Simulation summary

diamond (space group Fd-3m) doped with 1.56 at.% substitutional tin on carbon sites (2.8×10²¹ atoms/cm³), periodic neutral impurities, r2SCAN lattice of the undoped host, spin-orbit coupling neglected; LAK on r²SCAN geometries (remark: not checked against measurements); ⟨E⟩ of the Sn p level in the valence band w.r.t. the valence band top: -0.91 eV; bottom of the Sn p level in the valence band (above the valence band edge): -1.32 eV; upper bound of the Sn p resonance in the valence band relative to the VBM: -0.47 eV; filling of the Sn p level in the valence band: 100 %; share on Sn of the Sn p level in the valence band: 27 %